HfPtGa [P-6m2] / r²SCAN+SOC / volume: 17.0 Å³ per atom
GeSi [I4/mmm] / PET-OMAD-S (machine-learned potential) / volume: 17.3 Å³ per atom